compound, case, theory, remark, core-level In 3d binding-energy shift (relative to its element's mean in the defect-free film) [eV]
amorphous InGaZnO4 of low density (4.75 g/cm³), "In atom (with a share of the trapped electrons; neighbours O at 2.04, 2.10 and 2.10 Å; nearest metal Zn at 2.79 Å; 1.73 Å from the defect) at an O vacancy (charge 0; the missing O was bonded to 2 In and 1 Ga; nearest metals In at 1.7 Å, Ga at 1.7 Å, In at 1.8 Å, Zn at 3.4 Å and In at 3.8 Å)", LAK ΔSCF on r2SCAN geometries, not checked against measurements; a learned potential made the glass, -0.18